{"compound": "CuSO4", "space_group": "No. 85", "method": "DFT (PBEsol)", "frontier d-band width [eV]": 0.97, "largest transfer integral within the frontier d-band manifold [eV]": 0.076, "dimensionality of the strong-hopping network": 2, "energy spread of the frontier d-orbital levels [eV]": 0.00}
{"compound": "CrVO5", "space_group": "No. 85", "system": "bands: r2scan", "method": "DFT (r2SCAN)", "frontier d-band width [eV]": 1.03, "largest transfer integral within the frontier d-band manifold [eV]": 0.118, "dimensionality of the strong-hopping network": 2, "energy spread of the frontier d-orbital levels [eV]": 0.00}
{"compound": "CaV2O5", "space_group": "No. 59", "system": "bands: r2scan", "method": "DFT (r2SCAN)", "frontier d-band width [eV]": 1.23, "largest transfer integral within the frontier d-band manifold [eV]": 0.237, "dimensionality of the strong-hopping network": 0.00, "energy spread of the frontier d-orbital levels [eV]": 0.00}
{"compound": "VMoO5", "space_group": "No. 129", "system": "bands: r2scan", "method": "DFT (r2SCAN)", "frontier d-band width [eV]": 1.39, "largest transfer integral within the frontier d-band manifold [eV]": 0.171, "dimensionality of the strong-hopping network": 2, "energy spread of the frontier d-orbital levels [eV]": 0.00}
{"compound": "Li2CuO2", "space_group": "Immm", "method": "DFT (PBEsol)", "frontier d-band width [eV]": 1.13, "largest transfer integral within the frontier d-band manifold [eV]": 0.081, "dimensionality of the strong-hopping network": 3, "energy spread of the frontier d-orbital levels [eV]": 0.00}
{"compound": "CuSiO3", "space_group": "C2/c", "method": "DFT (PBEsol)", "frontier d-band width [eV]": 1.37, "largest transfer integral within the frontier d-band manifold [eV]": 0.142, "dimensionality of the strong-hopping network": 2, "energy spread of the frontier d-orbital levels [eV]": 0.00}